First-principles data

Calculations on Be diffusion via vacancies in TiC (titanium carbide) (space group Fm3̄m, cubic) (on C's site, paired with a vacancy of C) with RPBE on r2SCAN geometries (remark: not checked against measurements) yield a solute-vacancy binding energy (positive if they attract) of 0.31 eV.

Calculations on a surface O atom (bonded to H and Hf, and to Sn of the adsorbate; 0.1 Å below the adsorbate-free surface's top heavy atom; one of 2 alike) beside the adsorbed product of the step O-H* + Sn(NMe2)4 → O-Sn(NMe2)3* + HNMe2 on HfO₂(1̄11) (monoclinic, hydroxylated, 2.3 terminal OH + 2.3 bridging OH + 2.3 H₂O per nm²) (coverage 0.76 per nm²) with PBEsol ΔSCF on r2SCAN+rVV10 geometries (remark: its lab check passed, but had no case like this; the product may have lower forms) yield a core-level O 1s binding energy (from the vacuum level of the adsorbate-free surface, calibrated to one measured line) of 536.35 eV and a core-level O 1s binding-energy shift (relative to the substrate's own line) of 1.46 eV.

Calculations on (111) cleavage with Y replacing Rh atoms at the fracture plane in Rh (rhodium metal) (space group Fm3̄m, cubic) (4.0 Y per nm² or 1 per 4 primitive cells of the plane, neutral cell, cut between atomic planes 2.19 Å apart) with r²SCAN (remark: r2SCAN probably overstates the clean faces' magnetism) yield a rigid separation energy (at a rigid opening of 2.2 Å) of 3.792 J/m² and a rigid separation energy (rigidly separated, far apart) of 4.150 J/m².

With HSE06 on r2SCAN geometries, we obtain for a Zn atom (bonded to 4 O at 1.88 to 2.04 Å) in amorphous In-Ga-Zn-O (In:Ga:Zn = 4:1:1) (defect-free, quenched sample 7) (remark: such values missed their lab check; a learned potential made the glass) a quadrupole coupling C_Q of ⁶⁷Zn of 26.8 MHz.

With r2SCAN+rVV10, we obtain for the band of the Al-C stretch of CH3 bonded to Al (mixed with the rock of CH3 bonded to Al; one mode per cell) at the reacting site after the step AlMe3 → AlMe2* + Me* on adsorbate-free Ru(0001) (1.0 nm² cell) (remark: the product may have lower forms) a mean length of the stretching bonds of 1.952 Å, a Cartesian force constant between the bond's two atoms (along the bond) of 11.9 eV/Å² and a share of the named motion in the band of 48 %.

With RPBE on r2SCAN geometries, we obtain for Snᵢ diffusion in TiB₂ (titanium diboride) (space group P6/mmm, hexagonal) (remark: not checked against measurements) an energy of the true interstitial above the lowest form, where it takes a host atom's site of 2.54 eV.

With PBEsol on rescaled r2SCAN geometries, we obtain for one C atom captured by the Ti monovacancy in TiAlN₂ (space group I4₁/amd, tetragonal) (C next to 1 N, one Al atom moved from its own site to a site of Ti, host N displaced off the lattice sites) (remark: not checked against measurements; a site further from the vacancy may bind it more; the lone vacancy reconstructs, with one Al atom moved from its own site to a site of Ti) a binding energy of interstitial C to the vacancy (positive if they attract, without zero-point energy) of 0.08 eV and a binding energy of interstitial C to the vacancy (positive if they attract, with zero-point energy from r2SCAN) of 0.08 eV.

With r2SCAN+rVV10, we obtain for the band of the antisymmetric N-C stretch of CH3 bonded to N (mixed with the rock of CH3 bonded to N; 2 modes per cell) at the reacting site after the step O-SiMe3* + Sn(NMe2)4 → O-Sn(NMe2)3* + SiMe3(NMe2) (earlier: SiMe3(NMe2) binds at O-H and loses NMe2 as HNMe2) on α-cristobalite SiO₂(101) surface with 4.9 single silanol groups per nm² (1.6 nm² cell) (remark: such values missed their lab check in r2SCAN+rVV10; the product may have lower forms) a harmonic wavenumber (intensity-weighted mean) of 1181 cm-1 and a harmonic wavenumber with D in place of H of 1172 cm-1.